Compound; Symmetry; System; Theory; Ru isomer shift relative to Ru metal [mm/s]; Ru Mössbauer quadrupole coupling constant e²qQ [mm/s]; Vzz at the Ru nucleus [×10²¹ V/m²]; Ru quadrupolar asymmetry parameter ηQ
Ru₄TaSc₃; I4/mmm; 99Ru Mössbauer spectroscopy; DFT (r2SCAN); -0.08; -0.04; -0.57; 0.39
RuTaZr₂; Imm2; 99Ru Mössbauer spectroscopy; DFT (r2SCAN); 0.01; 0.15; 1.97; 0.09
Ce2GdRu2; C2/c; 99Ru Mössbauer spectrum; DFT (r2SCAN); -0.08; 1.16; 15.0; 0.72
Ru₂TaCa; P4/mmm; 99Ru Mössbauer spectroscopy; DFT (r2SCAN); -0.12; 0.21; 2.69; 0.00